Calculated properties

| Compound | Symmetry | Theory | Remark | Result |
|---|---|---|---|---|
| InSb₂Se | P1̄ | MVS | - | electron effective mass m* 0.27 m_0 |
| Cs₂SnI₃Br | I4mm | GAM | doubtful | ε∞ (isotropic average) 4.019; directionally averaged long-wavelength refractive index 2.005 |